- In₅BN₆ (space group Cm, No. 8): PBE mean distance from the B site to its 4 nearest neighbours 1.788 Å